Simulation summary

Q: What does rev-vdW-DF2 give for Al-terminated NiAl(100) with subsurface interstitial N (the most weakly bound atom of an adsorbed layer of 10.6 N atoms/nm² (7 per cell), with the others left on the surface, most stable site up to 2.15 Å deep) (remark: this method missed its lab check on pure metals; metastable, as a structure with another adatom moved lies lower)?
A: The energy relative to N on the surface is 2.27 eV.

Task: estimate the rev-vdW-DF2 result for N absorbed interstitially just beneath the CoSi(100) surface with Co/Si termination (the most weakly bound atom of an adsorbed layer of 5.1 N atoms/nm² (4 per cell), with the others left on the surface, most stable site 2.15 to 4.3 Å deep) (remark: this method missed its lab check on pure metals; reference state: metastable, as a structure with two adatoms bonded lies lower).
Answer: energy relative to N on the surface 1.90 eV

Q: What does r2SCAN+rVV10 on rescaled rev-vdW-DF2 geometries give for interstitial nitrogen just below the rhodium (100) surface (the most weakly bound atom of an adsorbed layer of 10.4 N atoms/nm² (6 per cell), with the others left on the surface, most stable site up to 2.15 Å deep) (remark: the same calculation in rev-vdW-DF2 missed its lab check on pure metals; a whole plane shifted sideways, so it may depend on the slab's size; metastable, as a structure with one of the layer's atoms under the surface lies lower; reference state: metastable, as a structure with two adatoms bonded lies lower)?
A: The energy relative to N on the surface is 0.24 eV.

Task: estimate the rev-vdW-DF2 result for Sc-terminated ScSi(010) with subsurface interstitial N (axes c < a < b, the most weakly bound atom of an adsorbed layer of 5.2 N atoms/nm² (3 per cell), with the others left on the surface, most stable site up to 2.15 Å deep) (remark: this method missed its lab check on pure metals).
Answer: energy relative to N on the surface 0.44 eV

Q: What does rev-vdW-DF2 give for subsurface interstitial N under the Mo(111) surface (the most weakly bound atom of an adsorbed layer of 5.8 N atoms/nm² (3 per cell), with the others left on the surface, most stable site up to 2.15 Å deep) (remark: this method missed its lab check on pure metals)?
A: The energy relative to N on the surface is 1.16 eV.